Computed values

When monoclinic ordered Hf0.5Ti0.5S2 (P2/m) is calculated with rev-vdW-DF2, the E_mix (ref. HfS2 and TiS2, both P-3m1) is 13.06 meV/atom.